Q: What does hybrid DFT (HSE06) give for a Si_i center in zinc-blende cadmium(II) telluride (F-43m, cubic) (remark: the guest may have taken a host atom's site)?
A: The distance from the Si atom to its nearest neighbour, Te (charge +4) is 2.54 Å.